Simulation summary

When YTaN2 (P63/mmc, no. 194) is calculated with DFT-PBEsol, the volume is 11.8 Å³/atom. We ran PET-OMat-S (machine-learned potential) on DyAgCu4 (F-43m, no. 216) (biaxial ε_∥ = +1%, (111) plane) and found that its volume is 15.2 Å³/atom.